Within r2SCAN with HSE06 band edges, a La substitutional on Ca in CaSeO4 (calcium selenate) [I41/a] (in equilibrium with the competing phases the host would decompose into) is found to have a formation energy with the Fermi level at midgap of 0.29 eV.
A (1 1 0) slab of ZnBeS2 [Pna21] (terminated by ZnS over ZnS, from the bulk band edges) was studied in DFT (r2SCAN), where its ionization potential equals 6.36 eV.
Mg on In's site in In6WO12 [R-3] was studied in hybrid DFT (HSE06) (remark: further charges may be stable), where its transition level ε(2+/1+) measured from the VBM equals 1.20 eV, its transition level ε(2+/1+) measured down from the CBM equals 2.56 eV, its transition level ε(1+/1−) measured from the VBM equals 1.39 eV and its transition level ε(1+/1−) measured down from the CBM equals 2.37 eV.
An Al substitutional on Zr next to an Al substitutional on Zr in HfZrO4 (HZO) [Pc] (alloy with ordered site occupancy) was studied in hybrid DFT (HSE06) (remark: the host may rearrange around Al_Zr–Al_Zr(0)), where its M_tot (q = 0) equals 0 μ_B.